First-principles data

rutile SnO₂ in P4₂/mnm, Vac_Sn–Vac_O center, charge -1, spin 1/2, about C1 symmetry, nucleus: Sn with 6 O at 1.97 to 2.10 Å, 3.82 Å from the atom with the most spin / PBEsol on HSE06 geometries (remark: the isotropic part lacks core polarization) / isotropic component of the tin-119 hyperfine tensor: 52.4 MHz / ¹¹⁹Sn dipolar hyperfine coupling T (A∥ = a_iso + 2T): -0.35 MHz